Simulation summary

Calculations on the (V<sub>P</sub> + H<sub>i</sub>) complex in zinc-blende InP (charge +1, spin 1/2, about Cs symmetry, nucleus: P with 4 In at 2.55 to 2.56 Å, 6.46 Å from the atom with the most spin, mean of 2 alike) with HSE (remark: this charge is never the stable one; the isotropic part lacks core polarization) yield a weakest principal phosphorus-31 hyperfine coupling of 35.7 MHz, an intermediate-magnitude principal value of the ³¹P hyperfine tensor of 36.2 MHz and a strongest principal phosphorus-31 hyperfine coupling of 50.3 MHz.